Calculated properties

r2SCAN run on NiSi(101)/Si(111), Cu interstitial at the interface, impurity sheet density 1.95×10¹⁴ cm⁻² (remark: another sort of site lies lower; a lone dopant may differ; an idealized interface; this method failed its lab check) finished: segregation energy from bulk Si = -1.80 eV, E_seg (relative to bulk NiSi) = -1.83 eV, energy to move the dopant from the silicon interior to the NiSi interior = 0.03 eV, change in the conduction-band Schottky barrier with dopant segregation (doped − undoped) = 0.10 eV
r2SCAN run on platinum substitution for cobalt at the CoSi2(001)/Si(001) interface with half an atomic plane of Co, impurity sheet density 0.84×10¹⁴ cm⁻² (remark: the contact is strongly strained; an idealized interface; this method failed its lab check) finished: E_seg (relative to bulk CoSi2) = -0.18 eV
r2SCAN run on substitutional Sb on the Si site at the C49-TiSi2(131)/Si(111) interface, impurity sheet density 1.3×10¹⁴ cm⁻² (remark: the reference site may not be converged; an idealized interface; this method failed its lab check) finished: segregation energy from bulk Si = -1.19 eV, energy change on moving the dopant from bulk C49-TiSi2 to the interface = -1.75 eV, ΔE_part = E(in C49-TiSi2) − E(in Si) = 0.55 eV
HSE06 run on hydrogen interstitial at the interface between type-A CoSi2(111) and Si(111), impurity sheet density 1.95×10¹⁴ cm⁻² (remark: the contact is strongly strained; an idealized interface; the same calculation in r2SCAN failed its lab check) finished: segregation energy from bulk Si = -1.02 eV, E_seg (relative to bulk CoSi2) = 0.02 eV, energy to move the dopant from the silicon interior to the CoSi2 interior = -1.04 eV